{"formula": "LiBa₂Mg₂Al₅N₈", "sg": "No. 2", "case": "(011̄) facet", "xc": "DFT (r2SCAN)", "IE (semilocal DFT) [eV]": 2.45, "electron affinity (semilocal DFT) [eV]": -0.37}
{"formula": "ScAl3O6", "sg": "Pna21", "case": "(010) surface", "xc": "DFT (r2SCAN)", "remark": "a learned potential puts a cut that couldn't be used 0.37 J/m² lower", "IE (semilocal DFT) [eV]": 8.81, "electron affinity (semilocal DFT) [eV]": 3.21}